PET-MAD-S 1.6 (machine-learned potential) run on BaRaTe6 in P-4 finished: shear modulus (Hill average) = 14.99 GPa, Young's modulus (Hill average) = 37.35 GPa, highest zone-centre vibration of the computed cell = 156.6 cm⁻¹, energy of mixing from RaTe3 and BaTe3 in the P-421m structure = -3.944 meV/atom, Poisson's ratio (Hill average) = 0.246, longitudinal speed of sound in a polycrystal = 2.664 km/s
DFT (PBEsol) run on CCdTa₂ in P6₃/mmc finished: resistivity at 300 K = 39.9 μΩ cm
DFT (PBEsol) run on Cl₂K in C2/m finished: volume = 31.3 Å³/atom
WC run on ordered AgAl₀.₅Ga₀.₅S₁.₅Te₀.₅ in P1 finished: calculated band gap = 1.06 eV
HSE06 hybrid DFT run on Ag₂Cl₆NaSc in R3, -0.75% biaxial strain in the (0001) plane finished: calculated smallest direct gap = 4.388 eV
DFT-LDA run on ordered In₀.₂Al₀.₈P in I4̄ finished: bulk modulus = 85 GPa
HSEsol run on CdSiSr₂ in Amm2 finished: bulk modulus = 35 GPa
r2SCAN meta-GGA run on AuCaPdZn in R3m finished: density of states within about 0.2 eV of the Fermi level = 0.340 states/eV per atom, mean Fermi velocity = 8.331 10⁵ m/s, Drude plasma energy (mean over directions) = 5.905 eV, Drude plasma energy (in the basal plane) = 6.512 eV, Drude plasma energy (along c) = 4.449 eV, resistivity times mean free path, ρλ (mean over directions) = 12.96 10⁻¹⁶ Ω m²
GFN1-xTB (tight binding) run on B4N2PAs in P3m1 finished: bulk modulus = 212 GPa
r2SCAN meta-GGA run on Br₂Cl₂Rb₂Zn in I4/mmm finished: volume = 30.2 Å³/atom
HSEsol run on CoHfRuZn in F4̄3m, on the lattice of HfRuCoAl finished: calculated band gap = 0.00 eV
r²SCAN+SOC run on YPdHgGe2 in I-4m2, on the lattice of YPdZnGe2 finished: density of states within about 0.2 eV of the Fermi level = 0.197 states/eV per atom
DFT (PBEsol) run on AlGaO₃SZn in P1 finished: bulk modulus = 88 GPa
HSEsol run on AgAu in P4/nmm (remark: doubtful: the k-mesh, or the interpolation on it, may be too coarse) finished: density of states within about 0.2 eV of the Fermi level = 0.196 states/eV per atom, mean Fermi velocity = 14.11 10⁵ m/s
DFT (PBEsol) run on Ba3S2Se in P-3m1 (remark: without LO-TO splitting) finished: highest zone-center phonon = 227 cm-1
r2SCAN meta-GGA run on baddeleyite-type NbNO in P21/c finished: static dielectric constant = 29.8
r2SCAN meta-GGA run on ordered CdS₀.₆Te₀.₄ in I4̄m2 finished: lattice constant a = 4.383 Å, lattice constant c = 30.19 Å, density = 5.231 g/cm³, mean distance to the nearest neighbour = 2.642 Å
HSE06 hybrid DFT run on CsRbK2I4 in P2/m finished: transverse speed of sound in a polycrystal = 1.252 km/s, elastic Debye temperature = 112.3 K
r²SCAN+D3(BJ) run on HLuO in R3̄m finished: lowest optical phonon at the zone centre (negative if imaginary) = 96.59 cm⁻¹, mean electronic relative permittivity = 4.589, long-wavelength refractive index (mean over directions) = 2.142, birefringence (extraordinary less ordinary index) = -0.070
HSE12 run on Cs2TeBr3Cl3 in Cm finished: transverse speed of sound in a polycrystal = 1.126 km/s, elastic Debye temperature = 112.0 K
DFT (PBEsol) run on ordered Mg₀.₅Cd₀.₅S₀.₇₅Te₀.₂₅ in Cmmm finished: bulk modulus = 72 GPa
DFT (PBEsol) run on In2Al2PSb3 in Pmm2 finished: volume = 29.2 Å³/atom
SevenNet-0 (machine-learned potential) run on ScHfP2 in P4/mmm finished: bulk modulus = 125 GPa
PET-OMat-S (machine-learned potential) run on AlAuSr₂ in Amm2 finished: formation energy = -0.49 eV/atom
r2SCAN meta-GGA run on Ag₂FrRbTe₂ in P3̄m1, at 4.5 GPa (remark: without LO-TO splitting) finished: highest zone-center phonon = 158 cm-1
BEEF-vdW run on HgLaMg₂P₃ in P6₃/mmc finished: lowest optical phonon at the zone centre (negative if imaginary) = -50.94 cm⁻¹
DFT (PBEsol) run on Sc2Co3Ga in R-3m finished: bulk modulus = 157 GPa
WC run on IrNiW₂ in P4/mmm finished: volume = 14.0 Å³/atom
B3LYP run on SnCd4Se5 in I-4, +3% biaxial strain in the (001) plane finished: calculated band gap = 2.22 eV
HSE06 hybrid DFT run on GeS₂ in Pnnm finished: calculated smallest direct gap = 1.232 eV
PET-OMAD-S (machine-learned potential) run on Mg₅O₆Zn in P4̄m2, at 1.5 GPa finished: volume = 14.3 Å³/atom
HSE06 hybrid DFT run on Ga₂N₂TaTi₃ in P3m1 finished: bulk modulus = 190 GPa